Formula; Symmetry; Functional; a [Å]; c [Å]
Zr2TiN3; P-3m1; DFT (PBEsol); 3.150; 7.675